Simulation summary

Task: estimate the r²SCAN on HSE06 geometries result for hafnium-site technetium in monoclinic hafnium dioxide [P21/c] (charge -1, spin 1, about C1 symmetry, nucleus: O with 3 Hf at 2.12 to 2.23 Å and 1 Tc at 2.23 Å, 2.23 Å from the atom with the most spin) (remark: in a test radical the isotropic part was over 25% off the all-electron value).
Answer: isotropic ¹⁷O hyperfine coupling a -7.95 MHz and axial ¹⁷O hyperfine coupling b (A∥ = a + 2b) -2.07 MHz